DFT results

We ran MACE-MPA-0 (machine-learned potential) on Pb4SSeTe2 [R3m] and found that its lowest zone-center optical phonon frequency (negative if imaginary) is 21.13 cm⁻¹. We ran GGA-PBEsol on Fr2RhF5 [P4/mmm] (-1% biaxial strain in the (001) plane) and found that its lowest zone-center optical phonon frequency (negative if imaginary) is -89.07 cm⁻¹.